DFT results

According to r2SCAN with HSE06 band edges, O vacancy in Bi3InMo2O12 (C2/c) (site 8f at 0.1 0.04 0.72, in the growth that favours it most) (remark: further charges may be stable) has a ΔHf (EF = E_VBM + Eg/2) of 0.04 eV.